Calculated properties

Calculations on ZrNb2ReS8 [#156] with DFT (LDA) (remark: doubtful) yield an average volume per atom of 18.6 Å³ per atom.

With DFT-HSE06, we obtain for SrLaAgSn [F-43m] an average volume per atom of 30.5 Å³ per atom.